* Ti2AlC (space group P63/mmc), Cu on Al's site: r2SCAN partial charge on copper from Bader analysis -1.12 e, Cu site moment, m(Cu) 0.0 Bohr magnetons, defect relaxation volume -1.7 Å^3, d$_{min}$(Cu-Ti) 2.87 Å, d$_{min}$(Cu-Al) 2.98 Å
* bare Cu(111) surface, surface Cu atom (bonded to 9 Cu, and to C of the adsorbate; level with the adsorbate-free surface's top heavy atom; one of 3 alike) beside reacted COS (split into CO (on Cu) and S (on Cu)), coverage 1.14 per nm²: r2SCAN on r2SCAN+rVV10 geometries (remark: other products may be lower) Bader charge on Cu in the ground state 0.10 e, QTAIM charge of Cu in the presence of the core hole, including the hole's charge 0.56 e, range of initial-state Cu 2p3/2 core-level shifts among like atoms (max − min) 0.34 eV
* single Cu atom on freestanding 1H-WS$_2$ monolayer with one S vacancy in the top S layer, where it lands from below: r2SCAN+rVV10 atoms-in-molecules (AIM) charge on Cu 0.56 e, site-projected moment of Cu (Hirshfeld scheme) 0.06 Bohr magnetons, total spin moment of the cell 1 Bohr magnetons, d$_{min}$(Cu–S) 2.22 Å, d$_{min}$(Cu–W) 2.69 Å
* interstitial Cu in amorphous As$_2$Se$_3$, charge +1, mean over cells: r2SCAN (remark: a learned potential made the glass; the guest binds to a flaw of the glass in some cells) Bader charge of copper (Cu) at the beginning of the diffusion hop 0.42 e, total spin magnetic moment at the initial NEB endpoint 0 Bohr magnetons, nearest-neighbor distance of Cu in the initial state of migration 2.38 Å, strain energy of the amorphous host at the initial state of the hop 0.51 eV
* Cu on W's site in amorphous W2N, mean over sites: r2SCAN (remark: a learned potential made the glass) atoms-in-molecules (AIM) charge on Cu -0.29 e, Cu Bader volume 12.6 Å^3, m_Cu 0.0 Bohr magnetons, distance between Cu and the closest atom 2.42 Å
* iridium dioxide (space group P4$_2$/mnm), vacancy-mediated Cu diffusion, on Ir's site, paired with a vacancy of Ir: r2SCAN (remark: a structure wasn't relaxed in its final electronic state) QTAIM charge of Cu in the ground-state configuration 1.36 e, magnetic moment of Cu in the lowest-energy state 0.75 Bohr magnetons, relaxation volume Ω$_{rel}$ of the lowest-energy state -5.2 Å^3, shortest Cu–O interatomic distance in the most stable configuration 1.94 Å
* TaB2 (space group P6/mmm), Cu on B's site: r2SCAN partial charge on copper from Bader analysis -0.78 e, Cu site moment, m(Cu) 0.0 Bohr magnetons, defect relaxation volume 7.9 Å^3, d$_{min}$(Cu-B) 1.92 Å
* interstitial Cu in amorphous Ta$_3$N$_5$, charge +2, mean over cells: r2SCAN (remark: a learned potential made the glass; charge or spin leaves the guest in some cells) q$_{Bader}$(Cu) at the migration saddle 0.72 e, transition-state total magnetic moment for migration 1 Bohr magnetons, distance from Cu to its nearest atom at the transition state of migration 1.89 Å, elastic strain energy of the glass network at the migration transition state 1.88 eV
* interstitial Cu in amorphous La$_2$Si$_2$O$_7$, charge +1, mean over cells: r2SCAN (remark: a learned potential made the glass) Bader charge of copper (Cu) at the beginning of the diffusion hop 0.62 e, total spin magnetic moment at the initial NEB endpoint 0 Bohr magnetons, nearest-neighbor distance of Cu in the initial state of migration 1.82 Å, strain energy of the amorphous host at the initial state of the hop 0.73 eV
* an extra Cu atom in amorphous Ta40W35Si25, relaxed from the largest voids, mean over sites: r2SCAN (remark: a learned potential made the glass) Bader charge of Cu at the saddle point of the lowest-barrier hop -0.68 e, Bader volume of Cu at the transition state of the easiest hop 13.6 Å^3, m_Cu at the transition state (TS) of the lowest-barrier hop 0.0 Bohr magnetons, distance from Cu to its nearest atom at the easiest hop's saddle 2.26 Å
* Cu$_2$O(111) (clean surface), surface Cu atom (bonded to 2 O; 0.7 Å below the surface's top heavy atom; one of 12 alike): r2SCAN on r2SCAN+rVV10 geometries (remark: another termination may be more stable; the surface is metastable, as it has a lower form; less sure, as electrons probably drifted into a level that the hole pulls down) QTAIM charge of Cu in the presence of the core hole, including the hole's charge 1.13 e
* interstitial Cu in amorphous LaAlO$_3$, charge 0, mean over cells: r2SCAN (remark: a learned potential made the glass; charge or spin leaves the guest in some cells) q$_{Bader}$(Cu) at the migration saddle 0.61 e, transition-state total magnetic moment for migration 1 Bohr magnetons, distance from Cu to its nearest atom at the transition state of migration 1.92 Å, elastic strain energy of the glass network at the migration transition state 2.02 eV
* an extra Cu atom in amorphous ZnSnO3, charge +2, mean over cells' lowest sites: r2SCAN (remark: a learned potential made the glass) atoms-in-molecules (AIM) charge on Cu 1.17 e, total spin moment of the cell 1 Bohr magnetons
* molybdenum mononitride (space group Pnma), vacancy-mediated Cu diffusion, on Mo's site, paired with a vacancy of Mo, axes b < c < a: r2SCAN (remark: a structure wasn't relaxed in its final electronic state) Bader charge on Cu at the saddle point 0.68 e, Cu magnetic moment at the saddle point 0.02 Bohr magnetons, defect relaxation volume in the saddle-point configuration -2.9 Å^3, shortest Cu–N separation in the transition-state geometry 2.01 Å, shortest Cu–Mo separation in the transition-state geometry 2.55 Å
* boron nitride (space group F$\bar{4}$3m), interstitial copper at an intrinsic stacking fault on the (111) plane, charge +1: r2SCAN Bader charge on Cu at the most stable fault site 0.54 e, d$_{NN}$(Cu), lowest-energy fault site 1.723 Å, net atomic charge of Cu from Bader analysis, far from the fault 0.56 e, shortest bond length of Cu in the bulk-like region away from the fault 1.758 Å
* InAs (space group F-43m), interstitial Cu at the intrinsic stacking fault on (111), charge +1: r2SCAN (VASP) Bader charge on Cu at the most stable fault site 0.2 e, distance from Cu to its nearest As neighbour at the most energetically favourable site in the fault 2.480 Å, net atomic charge of Cu from Bader analysis, far from the fault 0.2 e, distance from Cu to its nearest As neighbor in the bulk-like region far from the fault 2.490 Å
* an extra Cu atom in amorphous Al2SiO5, charge 0, mean over cells' lowest sites: r2SCAN (remark: a learned potential made the glass) atoms-in-molecules (AIM) charge on Cu 0.14 e, total spin moment of the cell 1 Bohr magnetons
* Au (space group Fm-3m), Cu on Au's site at the intrinsic stacking fault on (111): r2SCAN (VASP) net atomic charge of Cu from Bader analysis, site nearest the fault plane 0.5 e, distance from Cu on the site closest to the fault plane to its nearest Au neighbor 2.864 Å, off-center displacement of Cu at the site closest to the fault plane 0.01 Å, net atomic charge of Cu from Bader analysis, far from the fault 0.5 e, distance from Cu to its nearest Au neighbor in the bulk-like region far from the fault 2.861 Å, off-center displacement of Cu far from the fault 0.00 Å
* lone copper atom on a free-standing one-layer h-BN membrane with a 21.8° pentagon/heptagon tilt grain boundary of the B-B bonded type, where it lands from below: r2SCAN+rVV10 atoms-in-molecules (AIM) charge on Cu 0.09 e, site-projected moment of Cu (Hirshfeld scheme) 0.67 Bohr magnetons, total spin moment of the cell 1 Bohr magnetons, d$_{min}$(Cu–B) 2.22 Å
* interstitial Cu in amorphous SrTiO$_3$, charge +2, mean over cells: r2SCAN (remark: a learned potential made the glass) Bader charge of copper (Cu) at the beginning of the diffusion hop 1.13 e, total spin magnetic moment at the initial NEB endpoint 1 Bohr magnetons, nearest-neighbor distance of Cu in the initial state of migration 1.93 Å, strain energy of the amorphous host at the initial state of the hop 3.25 eV
* titanium silicocarbide (space group P6$_3$/mmc), Cu substitutional on Si: r2SCAN partial charge on copper from Bader analysis -0.79 e, Cu site moment, m(Cu) 0.0 Bohr magnetons, defect relaxation volume 2.7 Å^3, d$_{min}$(Cu-Ti) 2.74 Å, d$_{min}$(Cu-Si) 2.83 Å
* Cu at an Ti site in a-TiSi, mean over sites: r2SCAN (remark: a learned potential made the glass) atoms-in-molecules (AIM) charge on Cu -0.24 e, Cu Bader volume 14.3 Å^3, m_Cu 0.0 Bohr magnetons, distance between Cu and the closest atom 2.42 Å
* TiC (space group Fm-3m), Cu migration by the vacancy mechanism, on Ti's site, paired with a vacancy of Ti: r2SCAN QTAIM charge of Cu in the ground-state configuration 0.42 e, magnetic moment of Cu in the lowest-energy state 0.0 Bohr magnetons, relaxation volume Ω$_{rel}$ of the lowest-energy state -1.0 Å^3, shortest Cu–C interatomic distance in the most stable configuration 2.07 Å
* Cu adatom on freestanding N-doped divacancy graphene with 4 N atoms substituted at the vacancy edge, where it lands: r2SCAN+rVV10 atoms-in-molecules (AIM) charge on Cu 1.06 e, site-projected moment of Cu (Hirshfeld scheme) 0.59 Bohr magnetons, total spin moment of the cell 1 Bohr magnetons, d$_{min}$(Cu–N) 1.91 Å